{"compound": "ThScGe2", "space_group": "Pmmn, no. 59", "method": "r²SCAN", "K0 [GPa]": 86}
{"compound": "ordered Sr0.5Ca0.5V2O4", "space_group": "C2, no. 5", "method": "r2SCAN+U", "K0 [GPa]": 176}
{"compound": "Li2SiS3", "space_group": "Cmc21", "method": "r2SCAN+rVV10", "K0 [GPa]": 41}
{"compound": "Be2AlF7", "space_group": "P312, no. 149", "method": "r²SCAN", "K0 [GPa]": 58}
{"compound": "NaC6", "space_group": "Pmmm, no. 47", "method": "r²SCAN", "K0 [GPa]": 119}
{"compound": "beta-LiAsSe2", "method": "r2SCAN+rVV10", "K0 [GPa]": 25}
{"compound": "WMo2O6", "space_group": "P-31m, no. 162", "method": "r2SCAN+U", "K0 [GPa]": 241}
{"compound": "NaMn2Te3", "space_group": "P-3m1, no. 164", "method": "r²SCAN", "K0 [GPa]": 40}